With GFN1-xTB (tight binding), we obtain for Ge3Si7 (Cm, No. 8) (+1.2% uniaxial strain parallel to [100]) a harmonic mean of the directional hole effective masses of 0.238 m_0, an elastic strain energy of 1.183 meV per atom and an axial stress under uniaxial loading (tensile positive) of 1.399 GPa.